Calculated properties

Within DFT (r2SCAN), Nb on Hf's site next to interstitial H in monoclinic HfO2 (P21/c) (charge -1, C1 symmetry, local vibrational mode: the 2nd highest of 3) is found to have a harmonic frequency ω of 1245 cm-1 and an ω_harm (defect H → D) of 907 cm-1.

Within DFT (r2SCAN), an O atom (bonded to 1 In, 1 Ga and 2 Zn at 1.90 to 2.18 Å) in amorphous 2:1:3 indium-gallium-zinc oxide (defect-free, quenched sample 5) (remark: such values missed their lab check; a learned potential made the glass; the sign means little, as η is near 1) is found to have a nuclear quadrupole coupling constant C_Q of ¹⁷O of 1.69 MHz and an electric field gradient asymmetry parameter of 0.94.

One N2 molecule in ZrSiO4 with an amorphous structure (at one cell's lowest site, centred 2.44 Å from the nearest atom of the undisturbed glass, closest contact N to O 2.52 Å) was studied in rev-vdW-DF2 on r2SCAN+rVV10 geometries (remark: not checked against measurements; a learned potential made the glass; bonds of the glass change), where its solution energy (relative to the free gas, negative if bound) equals 0.41 eV.

Zn migration by the vacancy mechanism in Ru2Al3 (I4/mmm) (on Ru's site, paired with a vacancy of Ru) was studied in DFT (r2SCAN) (remark: not checked against measurements), where its vacancy–solute binding energy, positive for attraction equals 0.39 eV.

Within G0W0@ωB97X-D3(BJ)//ωB97X-D3(BJ), gaseous MoO(acac) (name: (acetylacetonato)oxomolybdenum) (remark: not checked against measurements; a ground state's spin is unsure) is found to have a vertical ionization energy from occupied level 25 (counted from the HOMO, degenerate levels as one) of 26.8 eV and a vertical ionization energy from occupied level 26 (counted from the HOMO, degenerate levels as one) of 32.0 eV.

the reaction N2O* → N2* + O* on Rh(111) precovered with 3.0 PF3 per nm² (1.01 nm² cell) was studied in harmonic transition-state theory on r2SCAN+rVV10//rev-vdW-DF2 (remark: the same calculation in rev-vdW-DF2 missed its lab check on clean surfaces' barriers; the slab's lower magnetic state isn't used), where its log10(kf/s⁻¹) at 200 °C equals 12.5, its log10(kf/s⁻¹) at 300 °C equals 12.4, its log10(kf/s⁻¹) at 400 °C equals 12.3, its log10 of the reverse rate coefficient in s⁻¹ per surface site at 300 °C, for unit coverages of the reacting species equals -12.1 and its common logarithm of the reaction probability per surface collision from the gas phase at 300 °C, layer blocking not included equals 0.0.

Within optB86b-vdW on r2SCAN geometries, Hf diffusion via vacancies in Al3Ni2 (P-3m1, trigonal) (on Al's site, paired with a vacancy of Al) (remark: not checked against measurements; an upper bound; activation energies built on it missed their lab check) is found to have an in-plane migration barrier, (001) plane of 1.17 eV, an upper limit on the migration energy for diffusion in all three dimensions of 1.49 eV and a peak energy of the highest impurity–vacancy exchange step, measured from the most strongly bound impurity–vacancy pair of 0.59 eV.

A gain peak (mostly the antisymmetric C-H stretch of CH3 bonded to N; the higher in wavenumber of 2 such) in the infrared difference spectrum (after less before, reacting groups only, field normal to the surface, 20 cm-1 line width) of the step SiMe3(NMe2) → SiMe3* + NMe2* on clean β-Si3N4(0001) surface (1.5 nm² cell) was studied in r2SCAN+rVV10 (remark: not checked against measurements; the product may have lower forms), where its ΔIIR gained per cell (equal-height single line) equals 9.4 km/mol.